First-principles data

TiFeSb₄ (I422, no. 97), (100)-oriented surface, 6.6 Å film by WC -> average DOS within approximately ±0.2 eV of the Fermi level 0.864 states/eV per atom, spin polarization near EF -17.36 %, max. atomic spin moment ms 2.013 μB
Ba₃Al₂Si₂ (Immm, no. 71), (100)-oriented surface, 10.6 Å film by PBE+D3(BJ) -> average DOS within approximately ±0.2 eV of the Fermi level 0.923 states/eV per atom
ordered Hf₀.₅Zr₀.₅C (R3̄m, no. 166), (101̄0)-oriented surface, 4.7 Å film by PBEsol -> average DOS within approximately ±0.2 eV of the Fermi level 0.869 states/eV per atom
1T-CrTe₂, free-standing 2D crystal, 2 layers by optB88-vdW -> average DOS within approximately ±0.2 eV of the Fermi level 0.582 states/eV per atom, spin polarization near EF 46.72 %, max. atomic spin moment ms 2.926 μB